Computed values

r2SCAN+rVV10 predicts that the reaction WCl4* → WCl3* + Cl* (further dissociation; following WCl5 → WCl4* + Cl*; the grafted W is bonded to four Mo of the surface) on clean molybdenum (110) surface (1.12 nm² surface cell) (remark: not checked against measurements) has a reaction energy to the product, at the best site found of -0.04 eV.